First-principles data

MnO [P42/mnm]; r²SCAN+U; lead of the best altermagnetic order over the best other -3.7 meV per magnetic atom
tetragonal CaLi4F6 [P4/mmm, tetragonal]; HSE06; calculated band gap 9.23 eV
tetragonal Be2CoSi [I-4m2, tetragonal], double counting: fixed, bands: r2scan, kelvin: 600; r²SCAN+DMFT at 600 K with a fixed double counting, paramagnetic; paramagnet's gap by DMFT 0.0 eV; mass enhancement by DMFT 1.15; electronic heat capacity coefficient γ by DMFT, per formula unit 2.7 mJ/(mol K²); paramagnet's largest lasting local moment along one axis by DMFT 0.02 μB; largest instantaneous local moment along one axis by DMFT 1.23 μB
triclinic AuCu4PO4 [P-1, triclinic]; r²SCAN+rVV10; formation energy -1.09 eV per atom
cubic VSe2 (vanadium diselenide) [Pa-3, cubic]; r²SCAN+D4; shear modulus 55 GPa; Young's modulus 133 GPa
triclinic Mo2Sb3P2 [P1, triclinic]; r²SCAN+rVV10; net magnetic moment 0.00 μB per atom
cubic NaSbO3 (sodium antimonate) [Pm-3m, cubic]; r2SCAN; electronic permittivity by r2SCAN 3.74
orthorhombic BeB4C2N2 [Pnma, orthorhombic]; a learned potential, on a structure that the potential relaxed and DFT didn't; volume by a learned potential, on a structure that it relaxed and DFT didn't 7.98 Å³ per atom; formation energy by a learned potential, on a structure that it relaxed and DFT didn't -0.595 eV per atom; energy above rivals by a learned potential, on a structure that it relaxed and DFT didn't 94 meV per atom
rhombohedral AlScMnO4 [R3m, rhombohedral]; r²SCAN+U; gain of the lowest order found, collinear or not, over the try's own 11.1 meV per magnetic atom; gain of a non-collinear order with the crystal held 14.4 meV per magnetic atom; angle between the nearest spins that lie on no one line 120 °; gain of a non-collinear order over the lowest collinear one 11.1 meV per magnetic atom; gain of a non-coplanar order over the lowest flat or collinear one 0.0 meV per magnetic atom; lead of the lowest order, collinear or not, over parallel spins 123 meV per magnetic atom
tetragonal AlMn2 [I4/mmm, tetragonal]; r2SCAN; density 5.61 g/cm³; energy above competing phases 38 meV/atom; cohesive energy 3.54 eV/atom; states at Fermi level 0.77 per eV per atom
monoclinic In2CuGeO6 [C2/m, monoclinic]; r2SCAN; volume 13.0 Å³ per atom
monoclinic GeSiS [C2/c, monoclinic]; r²SCAN+rVV10; volume 22.4 Å³ per atom
monoclinic MnSr2OS3 [P2_1, monoclinic]; r2SCAN; volume 21.8 Å³ per atom
tetragonal Au2PtCs4 [I-42d, tetragonal]; HSEsol; calculated least direct gap 2.05 eV; calculated band gap with spin-orbit coupling 1.75 eV; density 6.58 g/cm³; energy above competing phases 84 meV/atom
orthorhombic Cu3YGe2 [Cmcm, orthorhombic]; r2SCAN; formation energy -0.44 eV per atom
rhombohedral AlSi4C4N [R3m, rhombohedral]; diffusion Monte Carlo on cohesion (with LDA's fixed nodes); cohesive energy by diffusion Monte Carlo 6.34 eV per atom